DFT-r2SCAN run on V7Ni (space group I4/mmm) finished: PDOS(E_F) of vanadium 3d orbitals per eV per atom of V = 0.77, PDOS(E_F) of nickel 3d orbitals per eV per atom of Ni = 0.45
DFT-r2SCAN run on La2OYZn (space group P4/mmm) finished: ε′(633 nm) = -6.6, ε_2 at 633 nm = 23
DFT-r2SCAN run on Bi3Mn2 (space group R-3c) finished: n(Mn 3d) per atom summed over filled states = 5.5, normalized first moment of the occupied Mn 3d projected density of states about E_F = -3.21 eV, n(Bi 6s) per atom summed over filled states = 1.9, normalized first moment of the occupied Bi 6s projected density of states about E_F = -10.96 eV, n(Bi 6p) per atom summed over filled states = 3.5, normalized first moment of the occupied Bi 6p projected density of states about E_F = -2.59 eV
DFT-r2SCAN run on AuBaGe2SiSr (space group Fmmm) finished: mean atoms-in-molecules (AIM) charge on Ba = 1.24 e, mean atoms-in-molecules (AIM) charge on Sr = 1.44 e, mean atoms-in-molecules (AIM) charge on Au = -1.14 e, mean atoms-in-molecules (AIM) charge on Ge = -0.65 e, mean atoms-in-molecules (AIM) charge on Si = -0.24 e
DFT-r2SCAN run on Y5Zn2Sb (space group I4/mcm) finished: plasma energy ħω_p = 1.75 eV, Fermi velocity v_F (rms) = 2.33 ×10⁵ m/s, ρλ = 40.0 ×10⁻¹⁶ Ω m², smallest intraband plasma frequency = 1.72 eV, maximum plasma frequency = 1.81 eV, resistivity scaling figure of merit ρλ for the best axis = 38.0 ×10⁻¹⁶ Ω m²
DFT-r2SCAN run on Pr2Fe2O3S2 (space group I4/mmm) finished: electron DOS effective mass = 15 m_e, effective density of states in the conduction band at 300 K = 1.4e+21 per cm³, splitting between the lowest CB and the next like-spin CB = 0.54 eV, valence-band hole effective mass = 5.7 m_e, valence-band density-of-states effective mass = 7.0 m_e, effective valence band density of states (300 K) = 4.6e+20 per cm³
DFT-r2SCAN run on KSn4(PO4)3 (space group R3c) finished: compression modulus = 15 GPa
DFT-r2SCAN run on Co8Mg3Y (space group R3m) finished: enthalpy of formation = -0.03 eV per atom
DFT-r2SCAN run on Ba(OH)Br (space group P63mc) finished: enthalpy of formation = -2.20 eV per atom
r²SCAN+rVV10 run on Bi2Cs2HgK2 (space group R-3m) finished: average electron effective mass = 0.24 m_e
DFT-HSE06 run on Ca4NSbTe (space group Cmcm) finished: calculated min. direct gap = 1.75 eV, calculated electronic band gap E_g with SOC included = 1.22 eV, calculated SOC-corrected minimum direct gap = 1.63 eV
r²SCAN+rVV10 run on C12H24CdN10O10 (space group P-1) finished: energy separation between the two highest valence bands = 0.00 eV
r²SCAN+rVV10 run on AlInSe2Te2Zn (space group P1) finished: shear modulus μ = 20.9 GPa, tensile modulus = 53.1 GPa, Poisson's ratio = 0.27, ρ = 5.17 g/cm^3, hydrostatic bulk modulus = 38.1 GPa, elastic anisotropy (universal index) = 1.2
DFT-HSE06 run on RaMnCl5 (space group Cc) finished: maximum magnitude of the atomic-sphere moment μ(Mn) = 3.69 Bohr magnetons
r²SCAN+rVV10 run on ordered SnTe0.5Se0.5 (space group R-3m) finished: quasi-static Q_LSPR (−ε_1/ε_2) at 633 nm = 0.20, solar absorptance of an opaque sample = 35 %, visible light transmittance of a 10 nm film = 10 %, hyperbolic spectral bandwidth Δ(ħω) = 0.00 eV, absorptive part ε_2 of the interband dielectric function averaged from 800 to 2500 nm = 31
DFT-r2SCAN run on AlIn3Na4S8 (space group R-3m) finished: energy separation between the two highest valence bands = 0.07 eV
DFT-HSE06 run on I2La2Pd (space group R-3m) finished: calculated electronic band gap E_g with SOC included = 0.00 eV
r²SCAN+rVV10 run on C5H9CdClN2S3 (space group P-1) finished: C44 = 5.5 GPa, C55 = 5.8 GPa, C66 = 7.8 GPa, C14 = -1.0 GPa, C15 = -0.5 GPa, C16 = 3.7 GPa
DFT-r2SCAN run on Cu2Ga2HfNi2Ti (space group P-4m2) finished: resistivity × MFP, worst axis = 19.7 ×10⁻¹⁶ Ω m²
r²SCAN+rVV10 run on LiAcCl4 (space group I41/a) finished: n(Ac 6d) per atom summed over filled states = 1.5, n(Ac 5f) per atom summed over filled states = 0.4, DOS-weighted average of E − E_VBM over occupied Ac 5f states = -1.20 eV, n(Cl 3p) per atom summed over filled states = 5.5, DOS-weighted average of E − E_VBM over occupied Cl 3p states = -1.19 eV
DFT-r2SCAN run on Nb3Ti (space group Fm-3m) finished: mean atoms-in-molecules (AIM) charge on Ti = 0.89 e, mean atoms-in-molecules (AIM) charge on Nb = -0.30 e
DFT-r2SCAN run on BaPt10Y (space group Pmmm) finished: resistivity × MFP, worst axis = 16.2 ×10⁻¹⁶ Ω m²
r²SCAN+rVV10 run on CaI8In2 (space group C2/m) finished: mean atomic volume = 43.2 Å³/atom
DFT-r2SCAN run on BHfIrRu2 (space group P4/mmm) finished: enthalpy of formation = -0.65 eV per atom
r²SCAN+rVV10 run on K2BiCrSe4 (space group P2/m) finished: energy above the ground-state hull = 61 meV per atom, atomisation energy per atom = 3.34 eV per atom, ρ = 5.08 g/cm^3, formation energy per atom including spin-orbit coupling = -0.931 eV per atom
DFT-r2SCAN run on F2KTl (space group P21/m) finished: average electron effective mass = 0.52 m_e
DFT-r2SCAN run on Al12Au7La2 (space group P-3) finished: dip position in the reflection spectrum = 390 nm, reflectance R(λ_dip) = 54 %
r²SCAN+U run on Cl8Li2NpSn (space group P-1) finished: magnetic moment on the neptunium atom = 2.87 Bohr magnetons
DFT-r2SCAN run on In3Sn2Sr2 (space group C2/m) finished: Fermi-level density of states = 0.48 per eV per atom
r²SCAN+rVV10 run on La2BiS (space group R-3m) finished: PDOS(E_F) of lanthanum 5d orbitals per eV per atom of La = 0.72, PDOS(E_F) of lanthanum 4f orbitals per eV per atom of La = 0.14, PDOS(E_F) of bismuth 6s orbitals per eV per atom of Bi = 0.002, PDOS(E_F) of bismuth 6p orbitals per eV per atom of Bi = 0.15, PDOS(E_F) of sulfur 3p orbitals per eV per atom of S = 0.051
r²SCAN+rVV10 shifted to the HSE06 gap run on ordered W0.5Mo0.5S2 (space group P-3m1) finished: RI at 589 nm (polarization ⊥ c) = 4.67, refractive index at 589 nm for light polarized along c = 3.07
DFT-r2SCAN run on NbMnCoRu (space group F-43m) finished: PDOS(E_F) of niobium 4d orbitals per eV per atom of Nb = 0.36, PDOS(E_F) of manganese 3d orbitals per eV per atom of Mn = 0.11, PDOS(E_F) of cobalt 3d orbitals per eV per atom of Co = 0.15, PDOS(E_F) of ruthenium 4d orbitals per eV per atom of Ru = 0.18